First-principles data

gas-phase reaction InCl2(StBu) → InCl2 + StBu by PBE0-D3(BJ) (remark: not checked against measurements) → reaction enthalpy for bond cleavage at 298 K 275.3 kJ mol⁻¹, reaction entropy at 298 K and 1 bar 182 J/(mol K)
non-crystalline Si₃N₄ with areal densities of 4.3 fluorine atoms/nm² and 4.3 NH groups/nm², etch step (*N)SiF3 + H(g) → *N• + SiHF3(g) (H• breaking the last Si-N back bond, from the Si side; once the site has reacted with 2 HF), at a site with one Si that starts bonded to F at 1.57, F at 1.58, F at 1.58 and N at 1.67 Å, whose 1.67 Å bond breaks, 1.16 nm² cell by RPBE//r2SCAN+rVV10 (remark: not checked against measurements; its edge-sharing tetrahedra may be unusually reactive; one patch of a glass that a learned potential made; one site of one small amorphous model; the surface is metastable, as it has a lower form) → relative energy of the separated products (separated reactants = 0) 0.26 eV, reaction energy ΔEr (free reactants to adsorbed products, desorption excluded) 0.34 eV, E_des of the gaseous product -0.09 eV